DFT results

Task: estimate the HISS result for a P-for-Si substitution at a Si dangling bond whose Si is back-bonded to two C and one N, near the nitrided SiO₂/4H-SiC(112̄0) interface (0.7 Å into the 4H-SiC from interface 2) (remark: one site in one model; not checked against measurements).
Answer: passivation reaction energy (negative if exothermic) exchanging atoms with black P and Si (Fermi level at mid-gap of 4H-SiC) 0.10 eV